| compound | symmetry | method | result | experiment |
|---|---|---|---|---|
| Al10Ga3HfScZn | P4mm, tetragonal | GGA-PBEsol | density 4.84 g/cm³; states at Fermi level 0.44 per eV per atom | - |
| indium bismuthide | P4/nmm, tetragonal | r2SCAN+rVV10 | density 8.81 g/cm³; cohesive energy 2.62 eV/atom; states at Fermi level 0.233 per eV per atom | - |
| MoRe2Ti | Fm-3m, cubic | r²SCAN | density 14.23 g/cm³; energy above competing phases -30 meV/atom; cohesive energy 6.69 eV/atom; states at Fermi level 0.32 per eV per atom | - |
| tetraarsenic trisulfide | P2_13, cubic | r2SCAN+rVV10 | density 3.36 g/cm³; energy above competing phases 32 meV/atom; cohesive energy 3.18 eV/atom | As4S3 (dimorphite, Pnma): density 3.58 g/cm³ (measured density) |
| vanadium(III) oxyfluoride | P2_1/m, monoclinic | r2SCAN+U+rVV10 | density 4.75 g/cm³; energy above competing phases 20 meV/atom | VOF (rutile, P42/mnm): density 4.46 g/cm³ (directly observed density) |
| As2Bi2Cs5In2Rb | C2/m, monoclinic | r2SCAN+rVV10 | density 4.59 g/cm³; energy above competing phases 90 meV/atom; cohesive energy 2.28 eV/atom | - |
| MgZr | Pm-3m | r²SCAN | density 4.39 g/cm³; cohesive energy 3.62 eV/atom; states at Fermi level 0.481 per eV per atom | - |
| magnesium telluride | Fm-3m, cubic | r2SCAN+rVV10 | density 4.84 g/cm³; energy above competing phases 42 meV/atom; cohesive energy 3.13 eV/atom | MgTe (phase not stated): cohesive energy 571 kJ/mol (heats of formation); MgTe (wurtzite, P63mc): density 3.86 g/cm³ (calculated density) |
| Fe6LaNaPd2Sb24 | R-3, rhombohedral | GGA-PBEsol | density 7.94 g/cm³; energy above competing phases -19 meV/atom | - |
| (C2H6)(CH4)(HCl)2(PClF2) | P1 | r2SCAN+rVV10 | density 1.36 g/cm³; energy above competing phases 39 meV/atom; cohesive energy 3.51 eV/atom | - |
| B6NbSc3 | Amm2, orthorhombic | r²SCAN | density 4.45 g/cm³; energy above competing phases 68 meV/atom; cohesive energy 6.36 eV/atom; states at Fermi level 0.34 per eV per atom | - |
| As2S3 | C2/c | r2SCAN+rVV10 | density 3.29 g/cm³; energy above competing phases 13 meV/atom; cohesive energy 3.23 eV/atom | As2S3 (orpiment, P21/c): density 3.43 g/cm³ (298 K); As2S3 (phase not stated): cohesive energy 3.32 eV per atom (heats of formation) |
| ClP3Pt3S3 | Cc, monoclinic | r²SCAN | density 6.44 g/cm³; energy above competing phases -1 meV/atom; cohesive energy 4.41 eV/atom | - |
| CsGe7P15 | R3m, rhombohedral | r2SCAN+rVV10 | density 3.71 g/cm³; energy above competing phases -6 meV/atom; cohesive energy 3.69 eV/atom | - |
| ScNb3Tc2Ru2H | P4/mmm | r²SCAN | density 9.16 g/cm³; energy above competing phases 20 meV/atom; cohesive energy 6.11 eV/atom; states at Fermi level 0.49 per eV per atom | - |
| GeNaS2 | R-3m, rhombohedral | r2SCAN+rVV10 | density 3.48 g/cm³; energy above competing phases 160 meV/atom; cohesive energy 3.51 eV/atom; states at Fermi level 0.48 per eV per atom | - |
| wurtzite CdSe | P63mc | r2SCAN+rVV10 | density 5.59 g/cm³; energy above competing phases -379 meV/atom; cohesive energy 2.73 eV/atom | density 5.66 g/cm³ (cadmoselite, wurtzite type, X-ray density), cohesive energy 484 kJ/mol (heats of formation) |
| PbPt2Te3 | P-3m1, trigonal | r2SCAN+rVV10 | density 10.50 g/cm³; energy above competing phases -8 meV/atom; cohesive energy 4.20 eV/atom; states at Fermi level 0.45 per eV per atom | - |
| Ba3Y4O9 | P6322 | r²SCAN | density 5.55 g/cm³; energy above competing phases 46 meV/atom; cohesive energy 6.45 eV/atom | - |
| CuPt2GaO6 | C2/m | r2SCAN+U | density 7.48 g/cm³; energy above competing phases 99 meV/atom | - |
| half-Heusler yttrium platinum antimonide | - | r²SCAN | density 9.44 g/cm³; energy above competing phases -173 meV/atom; cohesive energy 5.47 eV/atom | - |
| Al3MgP5Si | C222, orthorhombic | r2SCAN+rVV10 | density 2.33 g/cm³; energy above competing phases 37 meV/atom; cohesive energy 4.17 eV/atom | - |
| N2TiZr | R-3m, rhombohedral | r²SCAN | density 6.43 g/cm³; energy above competing phases 60 meV/atom; cohesive energy 6.87 eV/atom; states at Fermi level 0.39 per eV per atom | - |
| CaAl2Si2-type As2BaMg2 | P-3m1, trigonal | r²SCAN | density 4.13 g/cm³; energy above competing phases -123 meV/atom; cohesive energy 3.39 eV/atom | - |